Computed values

transition-state theory on r2SCAN+rVV10 predicts that an isolated Zn adatom on Cu(110) (remark: this method missed its lab check on barriers; the prefactor is assumed, and may be tenfold off) has a rate per path of exchange with a surface atom (25 °C) of 1.4e+07 s⁻¹, a rate per path of exchange with a surface atom (100 °C) of 1.6e+08 s⁻¹, a rate per path of exchange with a surface atom (250 °C) of 2.4e+09 s⁻¹ and a rate per path of exchange with a surface atom (400 °C) of 1.1e+10 s⁻¹.

transition-state theory on RPBE with r2SCAN+rVV10's prefactor gives an isolated Ti adatom on Ag(110) (remark: the same calculation in r2SCAN+rVV10 missed its lab check on barriers; the adatom is metastable, as it's lower once it enters or rearranges the surface; the prefactor is assumed, and may be tenfold off) a rate per path of exchange with a surface atom (25 °C) of 4.6e+10 s⁻¹ and a rate per path of exchange with a surface atom (100 °C) of 1.2e+11 s⁻¹.

transition-state theory on r2SCAN+rVV10 predicts that an isolated Ir adatom on 1 ML pseudomorphic Cu/Ir(111) (remark: not checked against measurements; it's partly embedded in the top layer; the added element's arrangement is assumed; the prefactor is assumed, and may be tenfold off) has a rate per path of exchange with a surface atom (25 °C) of 1.7e+09 s⁻¹, a rate per path of exchange with a surface atom (100 °C) of 9e+09 s⁻¹, a rate per path of exchange with a surface atom (250 °C) of 5.9e+10 s⁻¹ and a rate per path of exchange with a surface atom (400 °C) of 1.7e+11 s⁻¹.

transition-state theory on RPBE with r2SCAN+rVV10's prefactor gives one W atom adsorbed on the Au(111) slab with an applied equibiaxial tensile strain of 3% (remark: not checked against measurements; a lower site may have been missed; the adatom is metastable, as it's lower once it enters or rearranges the surface; the prefactor is assumed, and may be tenfold off; only a scale, as the barrier is under 3 kT) a rate per path of exchange with a surface atom (25 °C) of 2.7e+12 s⁻¹, a rate per path of exchange with a surface atom (100 °C) of 2.8e+12 s⁻¹, a rate per path of exchange with a surface atom (250 °C) of 2.9e+12 s⁻¹ and a rate per path of exchange with a surface atom (400 °C) of 3e+12 s⁻¹.